Calculated properties

compound  system  functional  remark  result
MoH on the Si-terminated (110) surface of Mo3Si  -  rev-vdW-DF2  this method missed its lab check  E_f relative to Mo(s) and H2(g) 0.80 eV
atomic Ru adsorbed on Ru(10-15)  -  r2SCAN+rVV10//rev-vdW-DF2  the same calculation in rev-vdW-DF2 missed its lab check  formation energy against Ru(s) 0.42 eV
atomic N surface species on the Si-terminated (111) face of CoSi2  -  RPBE//rev-vdW-DF2  the same calculation in rev-vdW-DF2 missed its lab check; the surface itself rearranges  ΔEf [NH3(g)/H2(g) reference] 1.77 eV
F on O's site in amorphous InGaZnO4  at an O site originally bonded to In at 2.05 Å, In at 2.06 Å, In at 2.12 Å, Fermi level at the conduction band minimum, against ½F2 and ½O2  DD-PBE0  a learned potential made the glass; not checked against measurements; one site in one model; includes a lasting rearrangement of the glass  defect formation energy E^f[X^q] for q = -1 1.21 eV